When TiGaSb (Fdd2) (+0.75% [001]/[010] shear strain) is calculated with DFT-LDA, the density of electronic states g(E) within roughly 0.2 eV on either side of the Fermi level is 0.387 states/eV per atom.
We ran r²SCAN on TaSi2CGe2 (P3m1) (at 12 GPa) (remark: doubtful: the cells may differ in a second way, such as a distortion that only some of them made, so their differences needn't come from the stated change) and found that its density of electronic states g(E) within roughly 0.2 eV on either side of the Fermi level is 0.275 states/eV per atom.
When HgIn (P$\bar{6}$m2) is calculated with GGA-PBE, the density of electronic states g(E) within roughly 0.2 eV on either side of the Fermi level is 0.425 states/eV per atom.
When MnFeNi$_{6}$ (P4/mmm) is calculated with GGA-PBE, the density of electronic states g(E) within roughly 0.2 eV on either side of the Fermi level is 0.648 states/eV per atom, the spin polarisation in the vicinity of the Fermi level is -40.64 % and the maximum spin magnetic moment on a single atom is 3.525 Bohr magnetons.
When LuYOsMg (F-43m) is calculated with GGA-PBE, the density of electronic states g(E) within roughly 0.2 eV on either side of the Fermi level is 0.629 states/eV per atom and the Fermi-surface average of v$_{F}$ is 4.321 10⁵ m/s.
We ran GGA-PBEsol on Cr2AlAs (P21) (-3% biaxial strain in the (100) plane) and found that its density of electronic states g(E) within roughly 0.2 eV on either side of the Fermi level is 1.026 states/eV per atom, its spin polarisation in the vicinity of the Fermi level is 2.08 %, its maximum spin magnetic moment on a single atom is 0.167 Bohr magnetons and its average in-plane normal stress (+ tensile, − compressive) is -9.901 GPa.
We ran SCAN on ordered Ta$_{0.5}$Nb$_{0.5}$Se$_{4}$ (P422) (ε$_{biax}$ = +2.4% in the (001) plane) and found that its density of electronic states g(E) within roughly 0.2 eV on either side of the Fermi level is 0.258 states/eV per atom.
We ran LDA+SOC on SrAuSi$_{3}$ (I4mm) and found that its density of electronic states g(E) within roughly 0.2 eV on either side of the Fermi level is 0.252 states/eV per atom.
We ran revPBE+D3(BJ) on Ca$_{2}$AgSn (Amm2) and found that its density of electronic states g(E) within roughly 0.2 eV on either side of the Fermi level is 0.476 states/eV per atom and its Fermi-surface average of v$_{F}$ is 4.375 10⁵ m/s.
We ran DFT-LDA on ordered Ta$_{1.5}$Nb$_{1.5}$Sn (Pmm2) (uniaxial strain ∥ [100]: -2%) and found that its density of electronic states g(E) within roughly 0.2 eV on either side of the Fermi level is 1.084 states/eV per atom.
We ran r²SCAN on molybdenum mononitride (P6$_{3}$/mmc) (ε$_{biax}$ = +0.8% in the (0001) plane) and found that its density of electronic states g(E) within roughly 0.2 eV on either side of the Fermi level is 0.369 states/eV per atom, its E$_{strain}$ is 2.857 meV/atom and its average in-plane normal stress (+ tensile, − compressive) is 5.622 GPa.
We ran GGA-PBEsol on Mn$_{4}$NiZn$_{5}$ (Cmmm) (ε$_{biax}$ = +3% in the (001) plane) and found that its density of electronic states g(E) within roughly 0.2 eV on either side of the Fermi level is 0.654 states/eV per atom, its spin polarisation in the vicinity of the Fermi level is -31.79 %, its maximum spin magnetic moment on a single atom is 2.862 Bohr magnetons and its average in-plane normal stress (+ tensile, − compressive) is 1.392 GPa.